Si(111):H, one H on each top Si atom, after substituting I for 2.6 H per nm², in-plane supercell area: 1.15 nm2 by r²SCAN+rVV10 => mean Bader charge of added I bonded to 1 Si -0.54 e, r(I-Si), average bond length for added I atoms bonded to 1 Si 2.478 angstrom
nitrogen substituting for oxygen in amorphous indium zinc oxide with In:Zn = 1:5, at an O site with original bond lengths of 1.90, 1.91 and 1.92 Å (Zn–O) and 2.30 Å (In–O) by DD-PBE0 (remark: a learned potential made the glass; not checked against measurements, and a related check on crystals missed; one site in one model; may include the glass's own relaxation) => (1+/1-) thermodynamic transition level below the conduction band edge 1.19 eV, (1+/1-) thermodynamic transition level above the valence band edge 1.57 eV
the product complex of the gas-phase ligand exchange MoOCl4 + AlH3 → MoH(O)Cl3 + AlH2Cl, singlet by ωB97X-V => Hirshfeld fragment charge (first reactant) -0.17 e
amorphous InGaZnO4, Zn atom (bonded to 4 O at 1.94 to 1.99 Å), defect-free, quenched sample 6 by LAK on r²SCAN geometries (remark: such values missed their lab check; a learned potential made the glass) => zinc-67 quadrupolar coupling C_Q -14.2 MHz
reaction Rh(CH3C(O)CHC(CH2)O)(acac)* → Rh(acac)* + CH3C(O)CHC(CH2)O* on Si-terminated MnP-type RhSi(011) (axes b < a < c), acac: acetylacetonate by RPBE//rev-vdW-DF2 (remark: this method puts whole depositions too far uphill) => reaction energy E_rxn, non-interacting separate adsorbates -1.05 eV
gaseous ZnMe(NHtBu), name: (tert-butylamido)(methyl)zinc by ωB97M-V without VV10//ωB97X-D3(BJ) (remark: not checked against measurements) => α_iso (static, electronic) 14.7 Å3
hydrolysis of the Ge-Ge bond in Ge(GeH₃)₃-GeH₃ (a cluster model of germanium) in aqueous solution, alt. to lowest path found, direct mechanism with no adduct intermediate, pure H₂O, 3 additional explicit H₂O by LC-ωPBE-D3(BJ)/SMD//B3LYP-D4 (remark: this method missed its lab check; ωB97M-V's barriers for Ge and SiGe are far above those from measured etch rates) => ΔG‡ at 25 °C (maximum rise in G from the reactants or any prior minimum) 216.1 kJ mol⁻¹
hexafluoroacetylacetone (enol) adsorbed on AlN(0001), with NH2 on three in four of the top Al atoms and NH3 on the rest, associative (non-dissociative) adsorption at 1.00 nm⁻² by r²SCAN+rVV10 (remark: the slab has an unscreened polarization field; at best metastable, as a reacted form is lower in r2SCAN+rVV10) => E_def(surface) 0.02 eV, deformation energy of the adsorbate 0.03 eV, interaction energy between the deformed adsorbate and the deformed surface -0.77 eV, change in nonlocal dispersion energy on adsorption -0.46 eV
cubic indium(III) oxide, O-site Cl, BTE-RTA, T = 300 K, q = +1, n_def = 1e20 cm⁻³, carrier-phonon scattering not included by r²SCAN + T-matrix and Boltzmann transport (remark: this method missed its lab check on dopants that give free carriers; the defect's scattering is probably a little low) => vibrational frequency below which modes carry 50% of the phonon heat flux 1.4 THz, cutoff phonon mean free path for 50% accumulation of κ_lat 120 nm
the gas-phase insertion NbBr5 + SiCl2 → Nb(SiBrCl2)Br4 by collision theory for hard spheres 5 Å across (remark: not checked against measurements; no saddle was found, and the real rate may be far lower; may be far slower at low pressure) => log10 k∞ at 100 °C (upper limit, k∞ in cm³ molecule⁻¹ s⁻¹) -9.6, log10 k∞ at 200 °C (upper limit, k∞ in cm³ molecule⁻¹ s⁻¹) -9.6, log10 k∞ at 300 °C (upper limit, k∞ in cm³ molecule⁻¹ s⁻¹) -9.5, log10 k∞ at 400 °C (upper limit, k∞ in cm³ molecule⁻¹ s⁻¹) -9.5
Al₂SiO₅-covered GaN(0001), Si atom (bonded to 4 O at 1.60 to 2.13 Å and 1 N at 1.89 Å; 1.1 Å into the amorphous Al2SiO5 from the interface at the N face (000-1) of GaN) in a stack by HSE06 ΔSCF (remark: atoms' shifts narrowly missed their lab check; one small model of the interface; the frozen core made Si's shifts 12% too large in test molecules) => silicon 2p binding energy minus its average over the interior of the amorphous Al₂SiO₅ layer 0.02 eV
amorphous 3:1:1 indium-gallium-zinc oxide, In atom (bonded to 6 O at 2.04 to 2.40 Å), quenched sample no. 3, free of defects by DFT (r2SCAN) (remark: such values missed their lab check, which had only other elements; a learned potential made the glass) => ¹¹⁵In quadrupole coupling C_Q (eQV_zz/h) 287 MHz, asymmetry parameter of the nuclear quadrupole interaction 0.47